DFT results

- ordered Cr₂Al₀.₅Ga₀.₅ (Cmmm): r2SCAN (remark: doubtful: the reference from which the result counts may be unsound) ΔE_f 0.08 eV atom⁻¹
- Au₃Ga (R3): SCAN+rVV10 (remark: doubtful: it includes the strain energy of another functional's geometry) ΔE_f -0.08 eV atom⁻¹
- HfCu₄Zn (F4̄3m): vdW-DF-C09 ΔE_f -0.20 eV atom⁻¹
- CdSnF6 (R-3): r2SCAN ΔE_f -2.64 eV atom⁻¹
- HfAl2Ga6 (P6/mmm): PBEsol ΔE_f -0.06 eV atom⁻¹
- ordered Ba₀.₅Sr₀.₅Sc₂O₄ (P3̄1m): LAK ΔE_f -3.50 eV atom⁻¹
- ordered GaTe₀.₅Se₀.₅ (P3m1): r2SCAN+rVV10 ΔE_f -0.51 eV atom⁻¹
- LaNi2In (Pmma): SevenNet-l3i5 (machine-learned potential) ΔE_f -0.44 eV atom⁻¹
- ordered Hf₀.₅Ti₀.₅TaSeTe₃ (P1): LDA (remark: doubtful: it includes the strain energy of another functional's geometry) ΔE_f -0.63 eV atom⁻¹
- Ba₂MgBi₂ (Cmc2₁): BLYP (remark: doubtful: it includes the strain energy of another functional's geometry) ΔE_f -0.98 eV atom⁻¹
- Sn₃PtS₈ (P3̄m1): PET-MAD-S 1.6+D3(BJ) (machine-learned potential) ΔE_f -0.58 eV atom⁻¹
- GdNiPd₃In (R3m): PBEsol ΔE_f -0.61 eV atom⁻¹
- VFe₂ (Fd3̄m): MACE-MPA-0 (machine-learned potential) ΔE_f -0.03 eV atom⁻¹
- Zr₄SnC₂Sb (P6̄m2): HSE06 (remark: doubtful: it includes the strain energy of another functional's geometry) ΔE_f -0.94 eV atom⁻¹
- K₂Te₅ (C2/m): r2SCAN ΔE_f -0.63 eV atom⁻¹
- LiNbIrAl (F4̄3m): PBEsol ΔE_f -0.64 eV atom⁻¹